first transition state in the aqueous cleavage of the Si-N bond of Si(NH2)F2-N(SiH3)2 (a cluster model of silicon nitride) by acid hydrolysis with H3O⁺, 3 further explicit waters, etchant at 1 mol/L, associative path; at this point: Si-O forms | ωB97M-V/SMD//B3LYP-D4 | Wiberg bond order between the central Si and the leaving N 0.86 | intrinsic atomic orbital (IAO) charge on the Si center 1.99 e | IAO charge on the leaving N -1.33 e | Wiberg bond index of the forming Si–O bond 0.09
MoO₂Br₂(ads) on Br-precovered Mo(110) with an Br areal density of 5.3 × 10^14 cm⁻², 1.12 nm² cell | RPBE//rev-vdW-DF2 (remark: the same calculation in rev-vdW-DF2 missed its lab check on clean surfaces; the layer rearranges into a higher form than its reference, and a lower one may exist; it may split as it lands) | change in adsorbate binding energy from the clean surface (positive = weakened, negative = strengthened) 2.42 eV